DFT results

[r2SCAN+rVV10] crystalline SiO2 in the α-cristobalite form, (101) face, with 4.9 F atoms/nm², ligand transfer F* + SnCl2 → Cl* + SnFCl, which hands Cl to a top Si atom (originally bonded to 3 O and 1 F), periodic surface cell, 1.63 nm² in area: zero-point vibrational energy correction to the barrier from the adsorbed state = -0.02 eV, ΔZPE‡ (separated reactants → TS) = -0.01 eV, zero-point energy contribution to the adsorption energy prior to reaction = 0.01 eV, ΔZPE of reaction (separated reactants → separated products) = -0.02 eV